DFT results

Y2Cu4GaSi3 [P-4m2] by r2SCAN meta-GGA → wavelength of the dip in reflectivity 740 nm, dip reflectance 46 %
In3Se [Cmmm] by r2SCAN+rVV10 → wavelength of the dip in reflectivity 560 nm, dip reflectance 51 %